Formula, Space group, Case, Method, Remark, Result
SnSiO4, "Cmmm, orthorhombic", "(010) facet, 6.5 Å thick film", HSE06@PBE, -, ionization energy 8.87 eV
TiW3Al2C2, "P3m1, trigonal", -, PBEsol, -, average DOS within approximately ±0.4 eV of the Fermi level 0.446 states/eV per atom
YCl3, "C2/m, monoclinic", "free-standing 2D crystal, thickness 1 layer", r²SCAN+D3(BJ), -, CBM depth below vacuum 3.16 eV
3R-MoS2, "R3m, rhombohedral", -, SCAN, -, calculated band gap E_g 0.86 eV
MgCdGa2Al2O8, "Imm2, orthorhombic", "neutral Mg antisite on the Al site (Mg_Al), 28 atoms per supercell", mBJ, -, total magnetization of the cell 1 μB; largest atomic spin magnetic moment 0.302 μB
WVS2Se2, "P-6m2, hexagonal", -, LDA, "doubtful: the average over energy may be far from the value at the Fermi level itself, and can even change the other way", average DOS within approximately ±0.4 eV of the Fermi level 0.465 states/eV per atom
CaAgGaSb2, "P3m1, trigonal", "In atom occupying a Ca lattice site (In_Ca), 1 of 6 replaced", PBEsol, -, "unit cell dimension a 4.499 Å; lattice constant c 7.412 Å; doped-site bond distance d_avg, averaged over the 12 nearest neighbours 3.477 Å; ΔV/V (per-atom volumes) -0.464 %"
ZrTe2, "P-3m1, trigonal", "free-standing 2D crystal, layer count 3", r²SCAN+D3(BJ)+SOC, -, average DOS within approximately ±0.2 eV of the Fermi level 0.282 states/eV per atom
Ga3AlP2As2, "R3m, rhombohedral", "(11-20) facet, 3.9 Å thick film", LDA, -, ionization energy 5.61 eV
Sr3Ca5, "I4/mmm, tetragonal", -, PBE, "doubtful: differences from other cells or methods may come from unequal k-meshes, smearings or other settings", incompressibility 15 GPa
W4Se7Te, "Pm, monoclinic", "neutral Te antisite on the Se site (Te_Se) (site 7 of 7), relative to the pure elements, supercell of 24 atoms", MACE-MPA-0+D3(BJ) (machine-learned potential), -, ΔE_f 0.83 eV
PdNiGeSi, -, "film with its surfaces parallel to the (100) planes, with a thickness of about 8 Å, orientation given in the ordered crystal's own axes", PBEsol, -, vacuum work function 4.67 eV
Sn4Ge3Si3, "Imm2, orthorhombic", -, PBE, -, average DOS within approximately ±0.4 eV of the Fermi level 0.105 states/eV per atom
CrB-type NiB, -, "(100) facet, 5.8 Å thick film", BLYP, -, vacuum work function 4.59 eV
MgHgZnTe3, P3m1, "(11-20) surface, 9.0 Å film", PBE+D3(BJ), -, CBM depth below vacuum 3.79 eV
Sc3Al2N5, "C2/m, monoclinic", -, SevenNet-0 (machine-learned potential), -, incompressibility 247 GPa
CdZn4Te5, "R3m, rhombohedral", -, LDA, -, CBM effective mass 0.07 m_0
Ti2HfCN2, "P-3m1, trigonal", "(10-10) facet, 10.7 Å thick film", PBEsol, -, average DOS within approximately ±0.2 eV of the Fermi level 0.374 states/eV per atom
Sr4NbSnTi2O12, "I4/mmm, tetragonal", -, LDA, doubtful: the cell and its end members may not have kept one structure, excess enthalpy over a mechanical mixture of P4/mmm Sr2NbTiO6 and P4/mmm Sr2SnTiO6 9.234 meV atom⁻¹
B2 NiAl, "Pm-3m, cubic", "(110) facet, 8.2 Å thick film", PBEsol, -, average DOS within approximately ±0.2 eV of the Fermi level 0.509 states/eV per atom
Ta2CN, "P3m1, trigonal", -, r2SCAN, -, unit cell dimension a 3.251 Å; lattice constant c 5.887 Å
MoSeTe, "Pmn2_1, orthorhombic", "free-standing 2D crystal, thickness 1 layer", PBE+D3(BJ), -, vacuum work function 4.32 eV
ScCo3B2, P6/mmm, -, PBE, -, average DOS within approximately ±0.4 eV of the Fermi level 0.582 states/eV per atom
MoVS4, Pmma, "sheet, 2 layers", optB88-vdW, -, calculated band gap E_g 0.00 eV